hexagonal dilithium peroxide / r²SCAN / bulk over shear modulus: 1.42 / longitudinal sound speed: 8.12 km/s / transverse sound speed: 4.90 km/s / mean sound speed: 5.41 km/s / Debye temperature: 807 K / minimum lattice thermal conductivity: 2.5 W/(m K)
Ag2Si2Yb (I4/mmm, No. 139) / r²SCAN (remark: metallic, and in good metals electrons carry most of the heat) / bulk over shear modulus: 1.94 / longitudinal sound speed: 4.42 km/s / transverse sound speed: 2.45 km/s / mean sound speed: 2.73 km/s / Debye temperature: 307 K / minimum lattice thermal conductivity: 0.74 W/(m K)